Calculated properties

When an In atom (bonded to 6 O; 2.71 Å from the defect) at interstitial H (charge +1; as a hydroxyl; nearest metals Ga at 2.5 Å, In at 2.7 Å, Ga at 2.8 Å, In at 3.1 Å and Ga at 3.2 Å) in amorphous multicomponent oxide with In, Ga and Zn cations in a mole ratio of 1:4:1 is calculated with HSE06 on r2SCAN geometries (remark: such values missed their lab check, which had only other elements; a learned potential made the glass), the C_Q(¹¹⁵In) is 143 MHz. We ran DD-PBE0 on HSE06 geometries on Cu(Ga) in gallium nitride (charge +1, spin 3/2, about C3v symmetry, nucleus: Ga with 4 N at 1.94 to 1.95 Å, 5.51 Å from the atom with the most spin, mean of 3 alike) and found that its ⁶⁹Ga quadrupolar coupling constant CQ is -1.53 MHz and its net spin within the atom's Voronoi cell is -0.001 electrons. When V_Se + V_Se (adjacent, same plane) in freestanding 1L InSe is calculated with HSE06 (remark: such sites, shapes and spins missed their lab check), the net spin magnetic moment (q = +2) is 0.0 μ_B, the net spin magnetic moment (q = +1) is 1 μ_B, the net spin magnetic moment (q = 0) is 0.0 μ_B, the net spin magnetic moment (q = -1) is 1 μ_B and the net spin magnetic moment (q = -2) is 0.0 μ_B. When the surface reaction MoO2Cl2(ads) + SiI3(ads) → MoO2Cl(ads) + SiClI3(ads) on Si-terminated Mo3Si(110) is calculated with harmonic transition-state theory on optB88-vdW//rev-vdW-DF2 (remark: the same calculation in rev-vdW-DF2 missed its lab check on barriers; close to its periodic image, so may depend on the cell's size; further bonds break past the saddle), the 200 °C forward rate constant per site at unit coverages, log10(k/s⁻¹) is 4.8, the 300 °C forward rate constant per site at unit coverages, log10(k/s⁻¹) is 6.2, the 400 °C forward rate constant per site at unit coverages, log10(k/s⁻¹) is 7.2 and the log10 of the reverse rate constant in s⁻¹ at 300 °C, per site at unit coverages is 6.8. We ran rev-vdW-DF2 on the reaction Ti(NH2)CpCl2* → TiCpCl2* + NH2* on N/Ti-terminated TiN(100) (remark: this method missed its lab check) and found that its Ea from the adsorbed reactant is 0.78 eV. When the etch step *ReF3 + *F → ReF4(g) (the Re is an adatom, and takes F from the terrace) on Re(0001) with 1.0 F/nm² on the terrace (1.05 nm² supercell) is calculated with r2SCAN+rVV10 (remark: not checked against measurements), the reaction energy with the products still adsorbed is 0.51 eV and the E(adsorbed product, lowest form found) − E(reactant state) is 0.43 eV. We ran r2SCAN + dilute-defect thermodynamics on Nb(Al) in niobium trialuminide [I4/mmm] (Al 2b site, D0_22 structure) (remark: not checked against measurements) and found that its effective E_f of the defect in stoichiometric material at low T is 1.87 eV. When a C atom (in C6H18HfN3; bonded to 3 H and N; one of 6 alike) of the adsorbed product of the step O-H* + Hf(NMe2)4 → O-Hf(NMe2)3* + HNMe2 on hydroxylated β-Ga2O3(010) (5.8 terminal OH/nm², 5.8 bridging OH/nm²) (adsorbate coverage of 0.73 per nm²) is calculated with r2SCAN ΔSCF on r2SCAN+rVV10 geometries (remark: its lab check passed, but had no case like this; the product may have lower forms), the C 1s core ionization energy (relative to the vacuum level of the surface with no adsorbate, calibrated using one experimental peak) is 290.06 eV. We ran HSE06//r2SCAN+rVV10 on geminally hydroxylated α-quartz SiO2(0001) (9.7 silanols per nm²) after 9.7 OH per nm² have been replaced with Cl (1.44 nm² supercell) (remark: a rebuilt layer, which a real surface needn't reach) and found that its vacuum potential energy step change from the unmodified surface, relative to the deep-slab potential is 0.36 eV. We ran LAK on r2SCAN geometries on an O atom (bonded to 2 In and 2 Ga; 3.41 Å from the defect) at an O vacancy (charge +2; the missing O was bonded to 1 In, 1 Ga and 2 Zn; nearest metals Ga at 1.9 Å, In at 2.1 Å, Zn at 2.5 Å, Zn at 2.5 Å and In at 3.7 Å) in melt-quenched amorphous InGaZnO4 (quench rate 3 K/ps) (remark: such values missed their lab check; a learned potential made the glass) and found that its ¹⁷O QCC (C_Q) is -2.22 MHz. When Li2PtIn [F-43m] is calculated with r2SCAN + spin-orbit coupling (remark: not checked against measurements), the SF, summed over both spins is 31.5 Å⁻², the average carrier speed at the Fermi level is 9.64 ×10⁵ m/s and the density of states at the Fermi level is 0.344 states/(eV atom). We ran r2SCAN-D4//ωB97X-D3(BJ) on the process AsH2(g) + e⁻ → AsH(g) + H⁺(g) + 2e⁻ (remark: not checked against measurements) and found that its thermochemical threshold Eth(0 K) is 16.54 eV. When a Zn atom (bonded to 5 O; 3.70 Å from the defect) at an O vacancy (charge 0; the missing O was bonded to 3 Ga; nearest metals Ga at 1.5 Å, Ga at 1.9 Å, Ga at 2.5 Å, Ga at 3.1 Å and Ga at 3.5 Å) in a-Ga-Zn-O (cation ratio Ga:Zn = 5:1) is calculated with r2SCAN (remark: such values missed their lab check; a learned potential made the glass), the ⁶⁷Zn C_Q is -21.9 MHz and the EFG tensor asymmetry is 0.42. When an O atom (neighbours In at 2.07 Å (which has 5 O), In at 2.08 Å (6 O), In at 2.09 Å (5 O)) in a-In2O3 (pristine structure from quench run 2, 1 eV line broadening, absolute energy scale set by the measured peak of ZnO) is calculated with LAK with a full core hole on r2SCAN geometries (remark: not checked against measurements; a learned potential made the glass), the absolute height of the 1st of 2 peaks in the oxygen K-edge absorption spectrum is 0.94 Mb and the absolute height of the 2nd of 2 peaks in the oxygen K-edge absorption spectrum is 0.80 Mb. When the Au_3 cluster on H-terminated 4H-SiC(0001) (one H per top-layer Si atom) (lowest-energy isomer located, incl. any surface reaction) is calculated with r2SCAN+rVV10 (remark: this method missed its lab check; it reacts with the surface, and a lower structure may well be missing), the energy gain per atom on clustering of isolated adatoms (positive if clustering is favourable) is 1.01 eV, the energy per metal atom referenced to the bulk phase of the metal is 1.53 eV and the average energy per atom needed to remove all atoms of the cluster from the surface to vacuum as free atoms is 2.29 eV. When the cleavage of the Si–Si bond in the Si cluster model SiH2(OH)-SiH(SiH3)2 by aqueous HF2⁻ (with 3 extra explicit water molecules and 1 M etchant, via an associative route) is calculated with ωB97M-V/C-PCM//B3LYP-D4 (remark: this method missed its lab check; the change with temperature is unreliable), the per-bond log10 TST rate (rate in s⁻¹) for 1 M etchant at T = 80 °C is 3.3. We ran HSE06 (relaxed in HSE06) on the fluorine-on-oxygen substitutional defect in amorphous indium-gallium-zinc oxide (In:Ga:Zn molar ratio of 5:1:6) (O site, d(O–Zn) = 1.91, 1.93, 1.94, 1.98 Å in the pristine structure) (remark: a learned potential made the glass; not checked against measurements; one site in one model) and found that its charge-state transition level (+/−) under the CBM is -0.50 eV. We ran r2SCAN with half a core hole on an O atom (neighbours Ga at 1.91 Å (which has 5 O), Zn at 1.98 Å (4 O), Zn at 2.06 Å (5 O), In at 2.08 Å (6 O); 3.38 Å from the defect) at an O vacancy (charge 0; the missing O was bonded to 2 In and 1 Zn; nearest metals In at 1.7 Å, Zn at 1.8 Å, In at 1.9 Å, In at 3.3 Å and Zn at 3.3 Å) in amorphous In-Ga-Zn oxide (In:Ga:Zn = 3:1:1) (remark: such values missed their lab check; a learned potential made the glass; it may ionize in a larger cell; includes a lasting rearrangement of the glass) and found that its defect-induced shift of the same atom's O K-edge onset is -0.09 eV and its ΔE_centroid (O K-edge XAS, relative to the same atom without the defect) is 0.24 eV. When Mo-site Pd in free-standing 2H-MoS2 single layer is calculated with HSE06 (remark: such sites, shapes and spins missed their lab check), the Bader charge of the Pd atom in charge state -2 is 0.35 e. We ran ωB97M-V/SMD//B3LYP-D4 on neutral hydrolysis of the Si–C bond of the SiC or SiCO model cluster SiF3-CH2SiH3 in water (associative pathway in pure water, 3 extra explicit H2O) (remark: this method missed its lab check) and found that its electronic complexation energy (reactant complex minus separated reactants) is -20.7 kJ mol⁻¹, its electronic energy of the Si–O bond-forming first transition state with respect to the separated reactants is -19.2 kJ mol⁻¹, its electronic energy ΔE of the first intermediate (an adduct) with the separated reactants as zero is -23.6 kJ mol⁻¹, its ΔE_elec of the H-transfer transition state TS2 vs. separated reactants is -16.1 kJ mol⁻¹, its ΔE_elec of INT2 (adduct) vs. separated reactants is -28.2 kJ mol⁻¹ and its electronic energy of TS3 (Si–C bond cleavage and H transfer) relative to separated reactants is 103.9 kJ mol⁻¹. When wurtzite Al0.67Sc0.33N doped with Ge (6.25% of cation sites), charge-compensated by cation vacancies (2.08% of cation sites) (fully relaxed, single Al28Sc16Ge3N48 SQS, single domain) is calculated with r2SCAN+rVV10 (remark: this method missed its lab check), the 33 component of the piezoelectric strain tensor d is 21.3 pm/V, the 31 component of the piezoelectric strain tensor d is -7.3 pm/V, the 15 component of the piezoelectric strain tensor d is -2.6 pm/V and the effective d33,f of a film clamped by its substrate, along c is 12.47 pm/V. We ran transition-state theory on ωB97M-V//r2SCAN+rVV10 on the reaction C4H10O3P* + H* → BuPO3H2 at a full inhibitor layer of butylphosphonic acid (bound by BuPO3H2 + OH* → PC4H10O3* + H2O; 3.3 per nm²) on OH-terminated amorphous HfO2 (6.7 OH nm⁻²) (surface cell area 1.19 nm²) (remark: r2SCAN+rVV10 missed its lab check on layers' densities and losses; an unconfirmed saddle; one patch of a glass that a learned potential made; other bonds change too; with estimated vibrations) and found that its Arrhenius activation energy in the forward direction at 250 °C is 0.82 eV and its log10 of the forward reaction rate constant in s⁻¹, T = 250 °C is 5.9. When Ir_6 cluster on the clean IrO2(110) surface (putative global minimum, unreacted with the surface) is calculated with r2SCAN+rVV10 (remark: this method missed its lab check; may include a change of the surface itself; the thin slab distorts), the energy gain per atom on clustering of isolated adatoms (positive if clustering is favourable) is 1.65 eV and the dissociation energy for loss of one atom as an isolated adatom is 1.34 eV. When the surface reaction SiCl(ads) → Cl(ads) + Si(ads) on Mo(110) is calculated with r2SCAN+rVV10//rev-vdW-DF2 (remark: the same calculation in rev-vdW-DF2 missed its lab check; the saddle is mainly another motion than the bond's breaking), the Ea from the adsorbed reactant is 0.41 eV. We ran r2SCAN+rVV10 on the reaction Ru(tmm)(CO)3 → Ru(tmm)(CO)2* + CO (Ru(tmm)(CO)3 = tricarbonyl(trimethylenemethane)ruthenium) at a full inhibitor layer of dichlorodimethylsilane (bound by SiMe2Cl2 + H* → SiC2H6Cl* + HCl; 2.6 per nm²), less one molecule per cell, on amorphous Si3N4 with 4.3 NH2 and 4.3 NH per nm² (1.16 nm² cell) (remark: an unconfirmed saddle; one patch of a glass that a learned potential made; the slab has a lower form) and found that its qB(reacting N, TS) from Bader charge analysis is -1.53 e, its qB(reacting Ru, TS) from Bader charge analysis is 0.86 e and its qB(reacting C, TS) from Bader charge analysis is 1.14 e. We ran HSE06-D3(BJ)//r2SCAN+rVV10 on the etch reaction ZrF4(s) + 2 CH3OH(g) → ZrF2(OCH3)2(g) + 2 HF(g) of bulk ZrF4 [C2/c] (remark: only r2SCAN+rVV10 has a lab check's verdict) and found that its overall reaction energy per removed atom is 3.02 eV. When an individual He atom on a defect-free, free-standing trigonal prismatic (1H) WSe2 monolayer is calculated with HSE06-D3(BJ) on r2SCAN+rVV10 geometries (remark: r2SCAN+rVV10 missed its lab check on the few such cases measured; the top may be in a higher spin state; partly strain, at r2SCAN+rVV10's lattice constant), the potential energy at the permeation saddle point relative to infinite gas–sheet separation is 5.08 eV, the ΔE‡ for passage through the sheet from the physisorption well is 5.09 eV and the height of the highest peak of the crossing energy profile above the well within the opening is 0.37 eV. We ran rev-vdW-DF2 on substitutional F at the Ni site 1.4 Å below the Al-terminated NiAl(100) surface (F moves off-site on relaxation) (remark: metastable, as the impurity lies over 1 eV lower away from the site) and found that its height h of F above the top atoms of the bare surface is -1.82 angstrom, its off-site displacement of F is 0.83 angstrom, its r(F–nearest Al) is 1.96 angstrom, its Bader charge on F is -1.04 e and its max. host atom displacement is 0.44 angstrom. When a homoepitaxial Ag adatom on Ag(111) under 1.5% biaxial compressive strain is calculated with r2SCAN+rVV10 (remark: not checked against measurements), the lowest hopping diffusion barrier is 0.054 eV. We ran a collision-limit estimate on r2SCAN-D4//PBE0-D3(BJ) on the gas-phase reaction Sn(OEt)2 → Sn(OEt) + OEt (remark: not checked against measurements) and found that its upper bound on log10(k∞/s⁻¹) at 200 °C is -16.2, its upper bound on log10(k∞/s⁻¹) at 300 °C is -9.9 and its upper bound on log10(k∞/s⁻¹) at 400 °C is -5.4. We ran r2SCAN on an O atom (bonded to 4 In; 3.84 Å from the defect) at interstitial H (charge +1; as a hydroxyl; nearest metals In at 2.6 Å, In at 2.6 Å, Ga at 2.7 Å, In at 3.1 Å and Zn at 3.2 Å) in amorphous multicomponent oxide with In, Ga and Zn cations in a mole ratio of 10:1:1 (remark: such values missed their lab check; a learned potential made the glass) and found that its ¹⁷O QCC (C_Q) is 1.31 MHz and its EFG tensor asymmetry is 0.59. When Cl(i)–S(Si) in silicon (charge 0, spin 1/2, about Cs symmetry, nucleus: Si with 4 Si at 2.34 to 2.36 Å, 3.44 Å from the atom with the most spin, mean of 2 alike) is calculated with r2SCAN on HSE06 geometries (remark: the isotropic part lacks core polarization), the ²⁹Si isotropic hf coupling (Axx + Ayy + Azz)/3 is -23.1 MHz and the ²⁹Si anisotropic HFCC A_aniso (A∥ = A_iso + 2A_aniso) is 1.26 MHz.